Computed values

With HSE06, we obtain for ZnB2O4 (space group #148) a calculated bandgap of 7.0 eV.

Calculations on CdAgAsS3 (space group #95) with r²SCAN yield a calculated density of 5.13 g/cm³, an energy above the convex hull of competing phases of 17 meV/atom and a cohesive energy (E_coh) of 2.98 eV/atom.

With r²SCAN+rVV10, we obtain for AlNiPt2 (space group #139) a magnetic moment per atom of 0.0 Bohr magnetons per atom.

Calculations on K3TlTiO2F4 (space group I4mm) with r²SCAN+rVV10 yield a calculated density of 4.44 g/cm³, an energy above the convex hull of competing phases of 37 meV/atom and a cohesive energy (E_coh) of 4.61 eV/atom.

Calculations on TbCsTeCl2 (space group #62) with HSE06 (remark: 4f levels left out) yield a calculated E_g^dir of 2.59 eV.

Calculations on Bi6Hf9Te16 (space group P3) with r²SCAN+rVV10 yield an elongation of the equilibrium crystal habit of 1, a flatness of the equilibrium crystal shape of 2.51, a fraction of the Wulff shape covered by the predominant {hkl} family of 49 %, a weighted surface energy γ̄ (Wulff shape) of 0.32 J/m², an energy of formation of a 5 nm nanocrystal of -0.623 eV/atom and a sphericity Ψ of the equilibrium particle shape of 0.79.

With r²SCAN, we obtain for AgGaSi3H2Br3 (space group C2/m) a volume of 22 Å3/atom.

With r²SCAN, we obtain for Cs2KYH6 (space group R-3m) a calculated density of 2.81 g/cm³, an energy above the convex hull of competing phases of 85 meV/atom and a cohesive energy (E_coh) of 2.40 eV/atom.